ωB97M(2)//PBE0-D3(BJ) run on the gas-phase reaction SeCl(NCO) → SeCl + NCO (remark: not checked against measurements) finished: bond dissociation enthalpy at 298 K = 248.1 kJ/mol
PBE0-D3(BJ) run on gas-phase reaction WOCl4(CO) → WOCl4 + CO (remark: this method missed its lab check) finished: bond dissociation enthalpy at 298 K = 28.3 kJ/mol, reaction entropy at 298 K and 1 bar = 140 J/(mol K)